Calculated properties

Crystal, Case, Theory, Remark, Result
OH-terminated β-Ga2O3(010) with 5.8 terminal and 5.8 bridging hydroxyls per nm², "C atom (in C3H9Si; bonded to 3 H and Si; one of 3 alike) of reacted SiMe3Cl (split into C3H9Si (on O) and Cl (on Ga)), surface concentration Γ = 0.73 nm⁻²", PBEsol ΔSCF on r2SCAN+rVV10 geometries, "its lab check passed, but had no case like this; other products may be lower", "core-level C 1s binding energy (from the vacuum level of the adsorbate-free surface, calibrated to one measured line) 289.38 eV"
W(110) with half a monolayer of O adsorbed at three-fold hollows in a (2×1) pattern, "C atom (in C2H5; bonded to 2 H and C, and to 2 W of the surface) of the adsorbed product of the step ZnEt2 → ZnEt* + Et*, surface concentration Γ = 0.88 nm⁻²", r2SCAN ΔSCF on r2SCAN+rVV10 geometries, "its lab check passed, but had no case like this; the product may have lower forms", "core-level C 1s binding energy (from the Fermi level, calibrated to one measured line) 283.69 eV"
"Ru(0001), with a full layer of H in fcc hollows", "C atom (in a molecule with no bond to the surface; bonded to H, O and C) of intact adsorbed benzaldehyde, coverage 0.99 per nm²", RPBE ΔSCF on r2SCAN+rVV10 geometries, "its lab check passed, but had no case like this; a charge-transfer final state, so the main line may lie higher", "core-level C 1s binding energy (from the Fermi level, calibrated to one measured line) 285.55 eV"
pristine tantalum (110) substrate, "C atom (in CO; bonded to O, and to 4 Ta of the surface) of reacted W(CO)6 (split into C5O5W (on Ta) and CO (on Ta)), surface concentration Γ = 0.81 nm⁻²", PBEsol ΔSCF on r2SCAN+rVV10 geometries, "its lab check passed, but had no case like this; other products may be lower", "core-level C 1s binding energy (from the Fermi level, calibrated to one measured line) 284.39 eV"